DFT results

| compound | symmetry | case | functional | average nearest-neighbor distance ⟨d_NN⟩ [Å] | film thickness (nucleus to nucleus) [Å] | smallest interatomic separation [Å] |
|---|---|---|---|---|---|---|
| Mg2SeTe | R-3m | (11-20) surface, 8.0 Å film | HSE | 2.613 | 6.913 | 2.539 |
| Ti₃Co₂Ga₃ | P6̄2m | (101̄0) facet, slab thickness = 17.1 Å | r²SCAN | 2.483 | 15.95 | 2.334 |
| Y4Al2O | I4/mmm | (100) surface, 4.5 Å film | r²SCAN | 2.607 | 2.941 | 2.291 |
| BaSn₅Te₆ | C2/m | (010) facet, slab thickness = 20.4 Å | r²SCAN | 3.073 | 18.75 | 2.925 |